Simulation summary

formula & case & theory & remark & isotropic ¹³C hyperfine coupling constant [MHz] & dipolar part of the ¹³C hyperfine interaction, (A∥ − A_iso)/2 [MHz] & Voronoi atomic spin population ρ [electrons] \\
\hline
4H-SiC & Si-site Al complexed with interstitial H (Al_Si–H_i), 4H polytype, charge -1, spin 1/2, on the quasi-cubic site of Si, about Cs symmetry, nucleus: C with 4 Si at 1.88 to 1.91 Å, 2.3 Å from the atom with the most spin & DD-PBE0 on HSE06 geometries & this charge is never the stable one & 16.9 & 3.74 & 0.034 \\